DFT results

compound & functional & remark & result \\
\hline
NiPd gate on a-ZrO2 & r2SCAN & a learned potential made the glass; this method failed a lab check: effective work function on HfO₂ & eWF 4.62 eV \\
SbTa gate on a-HfSiO4 & r2SCAN & a learned potential made the glass; this method failed a lab check: effective work function on HfO₂ & eWF 4.80 eV \\
Sc3Mo gate on a-HfO2 & r2SCAN & a learned potential made the glass; this method failed a lab check: effective work function on HfO₂ & eWF 3.33 eV \\
Ir3Co on amorphous HfO2 & r2SCAN & a learned potential made the glass; this method failed a lab check: effective work function on HfO₂ & eWF 4.69 eV \\
Pt3Mo gate on a-Al2O3 & r2SCAN & a learned potential made the glass; this method failed a lab check: effective work function on HfO₂ & eWF 4.97 eV \\
W3Hf gate on a-Al2O3 & r2SCAN & a learned potential made the glass; this method failed a lab check: effective work function on HfO₂ & eWF 3.78 eV \\
PtRu gate on a-SiO2 & r2SCAN & a learned potential made the glass & eWF 4.92 eV; workfunction of the detached gate metal 5.16 eV; unrelaxed interfacial separation energy per unit area 0.441 J/m² \\
NbZn gate on a-SiO2 & r2SCAN & a learned potential made the glass & eWF 3.98 eV; workfunction of the detached gate metal 4.09 eV; unrelaxed interfacial separation energy per unit area 0.743 J/m² \\